At the DFT (r2SCAN) level, Ag1 Na1 O1 (space group I4/mmm, tetragonal) shows a net magnetization of 0.00 μB per atom.

According to DFT (PBE), Ni2 Ta1 (space group Fddd, orthorhombic) has a net magnetization of 0.00 μB per atom.

According to DFT (r2SCAN), Ba2 Cd1 I1 Sc1 Te4 (space group Cmc2_1, orthorhombic) has a net magnetization of 0.00 μB per atom.

At the DFT (r2SCAN) level, Rb2KCrF6 (space group Fm-3m) shows a net magnetization of 0.30 μB per atom.